First-principles data

Crystal & Symmetry & Functional & Result \\
\hline
rhombohedral ordered SnSe0.75Te0.25 & R-3m, no. 166 & r2SCAN & ρ 6.123 g/cm^3; ⟨d_NN⟩ 3.036 Å; unit-cell edge length a 4.321 Å; cell length c 42.22 Å; average nearest-neighbor distance at the 6-coordinate Sn site 3.054 Å \\
RbSnAlF6 & P1 & PBEsol & ρ 3.996 g/cm^3; ⟨d_NN⟩ 1.971 Å; b 5.491 Å; cell length c 5.546 Å; average nearest-neighbor distance at the 9-coordinate Rb site 2.949 Å \\
monoclinic SnAu2Sb & Pm, no. 6 & r2SCAN & ρ 11.71 g/cm^3; ⟨d_NN⟩ 2.819 Å; unit-cell edge length a 4.144 Å; b 3.955 Å; cell length c 5.652 Å; β (conventional cell) 103.8 ° \\
NaKPdH2 & I4mm & r2SCAN & ρ 3.129 g/cm^3; ⟨d_NN⟩ 2.077 Å; unit-cell edge length a 3.794 Å; average nearest-neighbor distance at the 5-coordinate Na site 2.762 Å \\